Calculated properties

Q: What does r2SCAN give for rhombohedral LaCe3Ac4N8 in No. 166?
A: The Ce spin moment magnitude (with SOC) is 0.52 μB and the total spin moment M_spin with spin–orbit coupling (SOC) is 1.94 μB per formula unit.

Task: estimate the r2SCAN result for orthorhombic Ti6Rh5Ga in No. 71.
Answer: Drude plasma frequency 3.09 eV, square root of the mean-square Fermi velocity 2.52 ×10⁵ m/s, ρλ 15.5 ×10⁻¹⁶ Ω m², min. plasma freq. 2.82 eV, highest plasma frequency ωp in any direction 3.56 eV and ρλ product along the best axis 12.0 ×10⁻¹⁶ Ω m²

Q: What does r2SCAN give for rhombohedral Cm6ReO12 in No. 148?
A: The Re–O nearest-neighbor distance is 1.94 angstrom and the closest curium–oxygen separation is 2.27 angstrom.

Task: estimate the r2SCAN result for orthorhombic Ba2PdGa5 in No. 63.
Answer: imaginary part of the interband dielectric function at 3 eV 16 and imaginary part of the interband dielectric function at 5 eV 5.3

Task: estimate the r2SCAN result for cubic Ba2SmNbO6 in No. 225.
Answer: 5p-projected electron count per Ba site in the occupied bands 5.9, centroid of the occupied Ba 5p PDOS (E_VBM = 0) -11.02 eV, 5d-projected electron count per Sm site in the occupied bands 1.4, centroid of the occupied Sm 5d PDOS (E_VBM = 0) -2.33 eV, 4d-projected electron count per Nb site in the occupied bands 2.5 and centroid of the occupied Nb 4d PDOS (E_VBM = 0) -3.17 eV

Q: What does r2SCAN give for trigonal DyTmO2(CN2) in No. 156?
A: The hole effective mass in the ab plane is 2.7 m0 and the effective hole mass along the crystallographic c axis is 3.5 m0.

Q: What does r2SCAN give for monoclinic Eu5O4(SeO3)2Cl3 in No. 12?
A: The heat of formation is -2.4 eV atom⁻¹.

Q: What does r2SCAN+rVV10 give for monoclinic Rb2CdBr4 in No. 11?
A: The conduction-band effective mass is 0.44 m0.